DFT results

slab model of the orthorhombic Pca21 Hf₀.₅Zr₀.₅O₂ (010) surface (free-standing, 2 cation layers), polar axis: c, ordering: alternate Hf and Zr planes, adsorbates: none by HSE06 on r2SCAN+rVV10 geometries (remark: not checked against measurements; it may have no barrier to the lower form; only metastable; the k-mesh can miss a band edge) -> EA (bulk band edge, mean of both faces) 2.31 eV